Simulation summary

Crystal, Space group, Functional, Result
Cu3Te4, C2/m, r2SCAN meta-GGA, unscreened Drude plasma energy 5.89 eV; lowest of the three principal unscreened plasma energies 5.18 eV; energy of the lowest-lying plasmon 17.32 eV; −ε′/ε″ (633 nm) 2.1; solar absorptance αs (opaque) 25 %; luminous transmittance T_lum for a 10 nm thin film 48 %
ScNi2RhB, "P4/mmm, No. 123", r2SCAN meta-GGA, unscreened Drude plasma energy 3.61 eV; lowest of the three principal unscreened plasma energies 3.53 eV; energy of the lowest-lying plasmon 15.20 eV; solar absorptance αs (opaque) 47 %; luminous transmittance T_lum for a 10 nm thin film 23 %; width of the energy range where the principal components of Re ε differ in sign 0.00 eV